Calculated properties

r2SCAN+rVV10 predicts that a 6-atom Mn cluster on bare GaAs(110) (lowest form found, unreacted with the surface) (remark: this method missed its lab check; includes a change of depth between the clusters; a larger cell may hold a lower, longer shape; rests on an intact structure that is metastable against reacting with the surface; its magnetic state differs between methods; the flat form isn't level) has an E_frag (4 + 2 atoms, fragments adsorbed) of 0.44 eV.
rev-vdW-DF2 gives Fe ad-cluster of 6 atoms on a freestanding MoS2 sheet one layer thick, lacking one in 16 of its top S atoms (lowest form found, unreacted with the surface) (remark: the same calculation in r2SCAN+rVV10 missed its lab check; each separated part has a vacancy of its own; rests on an intact structure that is metastable against reacting with the surface) an E_frag (4 + 2 atoms, fragments adsorbed) of 0.22 eV and an E_frag (3 + 3 atoms, fragments adsorbed) of 0.26 eV.